At the HISS + transition-state theory with r2SCAN prefactors level, an O vacancy in amorphous In-Ga oxide (In:Ga = 3:1) (180-atom sample no. 1) (remark: a learned potential made the glass; not checked against measurements) shows a log₁₀(D / cm² s⁻¹) in charge state +2 at 100 °C of -21.0, a log₁₀(D / cm² s⁻¹) in charge state +2 at 200 °C of -17.0, a log₁₀(D / cm² s⁻¹) in charge state +2 at 300 °C of -14.4 and a log₁₀(D / cm² s⁻¹) in charge state +2 at 400 °C of -12.6.
According to r2SCAN+rVV10, TiF4 adsorbed on Ir(111), with a quarter layer of O in fcc hollows (2×2) (coverage 0.98 per nm², intact) (remark: not checked against measurements; partly dissociated, with a bond stretched by over 18%; a bond of the surface opens) has a ΔE_ads (negative means binding) of -0.85 eV.